DFT results

tetragonal ordered Ge0.25Si0.75 [P-4m2] / GFN1-xTB (tight binding) / shear modulus (Hill average) 42.54 GPa / Young's modulus (Hill average) 108.6 GPa / elastic constant C11 143.8 GPa / elastic constant C12 38.56 GPa / elastic constant C13 60.26 GPa / elastic constant C33 123.0 GPa
B1 aluminum nitride, at 10 GPa / GGA-PBEsol / shear modulus (Hill average) 254.4 GPa / Young's modulus (Hill average) 596.9 GPa / enthalpy relative to the wurtzite structure -32.06 meV/atom; vs expt.: AlN (P63mc) at ambient pressure: shear modulus 131 GPa, Young's modulus 320 GPa (ceramic)
CuCo3PtNi3 [P-4m2] / MACE-MPA-0 (machine-learned potential) / shear modulus (Hill average) 103.2 GPa / Young's modulus (Hill average) 264.6 GPa / elastic constant C11 295.3 GPa / elastic constant C12 145.9 GPa / elastic constant C13 160.9 GPa / elastic constant C33 297.1 GPa
Ge (germanium) / DFT-LDA / shear modulus (Hill average) 47.33 GPa / Young's modulus (Hill average) 115.0 GPa / elastic constant C11 113.6 GPa / elastic constant C12 44.05 GPa / elastic constant C44 58.16 GPa / Poisson's ratio (Hill average) 0.215; vs expt.: shear modulus 54.8 GPa, Young's modulus 131.7 GPa (298 K), C11 128.5 GPa (single crystal, 298 K, adiabatic), C12 48.3 GPa (single crystal, 298 K, adiabatic), C44 67 GPa (diamond, single crystal), Poisson's ratio 0.28
monoclinic BiSbTe3 [Cc] / PET-MAD-S 1.6 (machine-learned potential) / shear modulus (Hill average) 7.24 GPa / Young's modulus (Hill average) 18.96 GPa / Poisson's ratio (Hill average) 0.309 / longitudinal speed of sound in a polycrystal 1.979 km/s / transverse speed of sound in a polycrystal 1.040 km/s / elastic Debye temperature 105.5 K
tetragonal Ga3As2Sb [I-4m2] / PET-OMAD-S (machine-learned potential) / shear modulus (Hill average) 33.88 GPa / Young's modulus (Hill average) 84.88 GPa / elastic constant C11 108.5 GPa / elastic constant C12 22.04 GPa / elastic constant C13 42.02 GPa / elastic constant C33 85.41 GPa
rhombohedral ordered Ta0.5Nb0.5B [R-3m] / MACE-MPA-0 (machine-learned potential) / shear modulus (Hill average) 191.7 GPa / Young's modulus (Hill average) 470.8 GPa / elastic constant C11 526.5 GPa / elastic constant C12 142.5 GPa / elastic constant C13 193.8 GPa / elastic constant C33 482.1 GPa
trigonal Hg2Cd2S3Se [P3m1] / GGA-PBEsol / shear modulus (Hill average) 15.78 GPa / Young's modulus (Hill average) 43.42 GPa / elastic constant C11 80.57 GPa / elastic constant C12 50.32 GPa / elastic constant C13 42.80 GPa / elastic constant C33 90.10 GPa
cubic Be4MnZn [F-43m] / PET-OMat-S (machine-learned potential) / shear modulus (Hill average) 86.97 GPa / Young's modulus (Hill average) 214.3 GPa / elastic constant C11 226.3 GPa / elastic constant C12 86.75 GPa / elastic constant C44 100.8 GPa
Be7HgSe6Te2 [Amm2] / PET-OMAD-S (machine-learned potential) / shear modulus (Hill average) 38.94 GPa / Young's modulus (Hill average) 97.79 GPa
rhombohedral Sc3GaH12 [R-3m] / SevenNet-0 (machine-learned potential) / shear modulus (Hill average) 8.51 GPa / Young's modulus (Hill average) 22.26 GPa / elastic constant C11 40.52 GPa / elastic constant C12 10.07 GPa / elastic constant C13 2.92 GPa / elastic constant C33 62.35 GPa
trigonal ordered Cd0.5Zn0.5S [P3m1], on the lattice of CdZnSe2 / GGA-PBEsol / shear modulus (Hill average) 23.29 GPa / Young's modulus (Hill average) 56.93 GPa / elastic constant C11 64.48 GPa / elastic constant C12 20.64 GPa / elastic constant C13 14.25 GPa